Simulation summary

| Crystal | Case | Theory | Remark | Surface excess energy per unit area, averaged over the top and bottom surfaces and referenced to the crystal and free HF and H2O at 0 K [J/m²] | Relative energy (references: monoclinic P21/c bulk, free HF and free H2O, 0 K) [meV per cation] | Vacuum-level shift on going from the negatively to the positively polarised face [eV] |
|---|---|---|---|---|---|---|
| a free-standing (111) film of 5 cation layers cut from rhombohedral (R3) HfO2 | indexed on a 5.1 × 5.1 × 5.1 Å cell, with 2 × (O replaced by 2 F) on each face per 44 Å² cell, faces named by its polarization as cut | LDA on r2SCAN+rVV10 geometries | not checked against measurements; the film left that phase as it relaxed, and what it became depends on the search | -0.422 | 67.0 | 0.00 |